Computed values

crystal & symmetry & case & theory & remark & result \\
\hline
ScFe$_4$P$_2$ & P4$_2$/mnm & - & r²SCAN & - & electronic density of states near the Fermi level (within about 0.4 eV) 0.557 states/eV per atom; spin polarisation of the electronic states near the Fermi level -38.36 %; maximum atom-resolved spin moment 2.644 Bohr magnetons \\
In$_3$Se$_4$ & R$\bar{3}$m & Na substitutional on In (NaIn) (6-fold site), 1-in-12 replacement & rev-vdW-DF2 & - & electronic density of states near the Fermi level (within about 0.4 eV) 0.108 states/eV per atom \\
NpAl$_3$ & Pm$\bar{3}$m & Ca substitutional on Np (CaNp), 1-in-8 replacement & r²SCAN & not the ground state & electronic density of states near the Fermi level (within about 0.4 eV) 0.834 states/eV per atom; spin polarisation of the electronic states near the Fermi level 46.84 %; total spin moment per cell 27.21 Bohr magnetons; maximum atom-resolved spin moment 3.454 Bohr magnetons \\
TiSn$_2$TaS$_8$ & - & 2D sheet & PBEsol & - & electronic density of states near the Fermi level (within about 0.4 eV) 0.231 states/eV per atom \\
W$_2$GeSi$_3$ & P2$_1$/m & - & r²SCAN & - & electronic density of states near the Fermi level (within about 0.4 eV) 0.127 states/eV per atom \\
CoCuAl$_2$ & Fm$\bar{3}$m & Zn substitutional on Cu (ZnCu), 1-in-8 replacement & r²SCAN & - & electronic density of states near the Fermi level (within about 0.4 eV) 0.499 states/eV per atom \\
NiAs-type SnCu & P6$_3$/mmc & - & HSEsol & - & electronic density of states near the Fermi level (within about 0.4 eV) 0.272 states/eV per atom \\
Pd6AuSn & P-6m2 & - & HSE06 & - & electronic density of states near the Fermi level (within about 0.4 eV) 0.535 states/eV per atom \\
tetragonal Mo5Si3 & I4/mcm & - & PBEsol & - & electronic density of states near the Fermi level (within about 0.4 eV) 0.648 states/eV per atom \\
TiPt4S4Se6 & P3m1 & - & r²SCAN & - & electronic density of states near the Fermi level (within about 0.4 eV) 0.193 states/eV per atom \\
Sc$_4$CP$_2$ & Pbam & - & r²SCAN & - & electronic density of states near the Fermi level (within about 0.4 eV) 0.619 states/eV per atom \\
Hf$_4$BiAsP$_2$ & P$\bar{6}$m2 & Y substitutional on Hf (YHf) (3-fold site), 1-in-16 replacement & PBEsol & - & electronic density of states near the Fermi level (within about 0.4 eV) 0.358 states/eV per atom \\
AuSn$_4$Sb$_3$ & Pmn2$_1$ & In substitutional on Sn (InSn) (site 1 of 3), 1-in-16 replacement & r²SCAN & - & electronic density of states near the Fermi level (within about 0.4 eV) 0.214 states/eV per atom \\
TiW & R3 & Nb substitutional on Ti (NbTi) (12-fold site), 1-in-16 replacement & r2SCAN+rVV10 & - & electronic density of states near the Fermi level (within about 0.4 eV) 0.943 states/eV per atom \\
La$_2$Pd$_4$Al$_3$Si & P$\bar{4}$m2 & Pt substitutional on Pd (PtPd) (site 2 of 3), 1-in-16 replacement & HSE06 & - & electronic density of states near the Fermi level (within about 0.4 eV) 0.504 states/eV per atom \\
Sc$_3$Hf$_2$Sb$_3$ & P6$_3$/mcm & In substitutional on Sb (InSb), 1-in-12 replacement & r²SCAN & - & electronic density of states near the Fermi level (within about 0.4 eV) 0.634 states/eV per atom \\